First-principles data

At the r2SCAN meta-GGA level, NaNbSeS [P6₃mc] shows a Bader volume averaged over Na sites of 8.9 Å3, a Bader volume averaged over Nb sites of 14.4 Å3, a Bader volume averaged over Se sites of 27.8 Å3 and a Bader volume averaged over S sites of 25.4 Å3. At the r2SCAN meta-GGA level, Y2Mg15Zn2 [R-3m] shows a reflectivity at 450 nm of 77 %, a reflectivity at 550 nm of 75 %, a reflectivity at 633 nm of 74 % and a reflectivity at 650 nm of 74 %.